Computed values

Compound & System & Method & Intrinsic atomic orbital charge on Ce [e] & Intrinsic atomic orbital charge on the H2PO2 ligand [e] & Mean intrinsic atomic orbital charge per water ligand [e] & Intrinsic atomic orbital charge on the most positive H [e] & Spin population on Ce \\
\hline
Ce(H$_2$PO$_2$)(H$_2$O)$_7$²⁺ (aq) & dodecahedral, doublet, ligand bound by 1 O; ligand, in any protonation state: hypophosphite & ωB97M-V/SMD//B3LYP-D4 with no outer waters & 1.52 & -0.58 & 0.15 & 0.431 & 1.01 \\